Computed values

Si-I, Te-In pair (TeSi–InSi), charge 0, spin 1/2, about C3v symmetry, nucleus: Si with 4 Si at 2.36 Å, 4.27 Å from the atom with the most spin, mean of 3 alike / DD-PBE0 on HSE06 geometries (remark: the cell is far too small for this state; rough, as it's sensitive to the k-mesh; the isotropic part lacks core polarization) / isotropic ²⁹Si hyperfine coupling a: -13.9 MHz / axial ²⁹Si hyperfine coupling b (A∥ = a + 2b): 0.08 MHz